Computed values

Formula & Space group & System & Functional & Remark & Result \\
\hline
Sn2GeSi & I-42d & temperature: 900 & HSE06 & - & c-axis lattice thermal conductivity at 900 K from the Boltzmann transport equation with HSE06 14.06 W/m-K \\
Ga2SiSe & I-42d & - & r²SCANh & - & volume per atom 23 Å³/atom \\
Sr$_{2}$Ga$_{2}$S$_{5}$ & No. 61 & - & r2SCAN & - & total magnetic moment per atom 0.0 μ_B/atom \\
Co3(BO3)2 & Pnnm & - & HSE06 & the magnetic order is undecided & total magnetic moment per atom 0.3 μ_B/atom \\
BiInSe$_{3}$ & No. 160 & - & ensemble Monte Carlo (on r²SCAN's valleys corrected by HSE06) & - & electron v$_{avg}$ from x = 0 to 50 nm under an applied field of 100 kV/cm 1.12 10⁷ cm/s; electron drift velocity under an applied field of 100 kV/cm 0.65 10⁷ cm/s \\
Mg2Cd3SeS4 & I-4m2 & - & HSE06 & - & calculated direct band gap 2.68 eV; density 3.93 g/cm3; decomposition energy (negative if stable) 40 meV atom⁻¹ \\
ordered Mg$_{0.4}$Cd$_{0.2}$Zn$_{0.4}$S & No. 119 & - & r²SCAN+rVV10 & - & bulk modulus B$_{0}$ 69 GPa \\
MnFe$_{2}$Co$_{3}$ & No. 123 & - & r²SCAN, from the optical spectrum & - & Drude plasma frequency 4.76 eV \\
MAX-phase Hf$_{2}$AlC & - & - & r²SCAN, from the optical spectrum & - & Drude plasma frequency 4.32 eV \\
Ba$_{4}$LaO$_{5}$ & No. 79 & - & r²SCAN+rVV10 & - & bulk modulus B$_{0}$ 81 GPa \\
nickel metavanadate (NiV$_{2}$O$_{6}$) & No. 15 & - & Boltzmann equation in r²SCAN+U & - & κ$_{C}$/(κ$_{P}$ + κ$_{C}$) at T = 300 K (r2SCAN+U phonon BTE) 15.87 %; average phonon linewidth-to-frequency ratio at 300 K from the Boltzmann transport equation with r2SCAN+U 2.96 % \\
Pr2CuFeO6 & P21/c & - & r²SCAN+U with independent particles and r²SCAN+U's gap, at long wavelengths & - & static birefringence Δn (IPA) 0.075; long-wavelength refractive index (IPA) 3.26 \\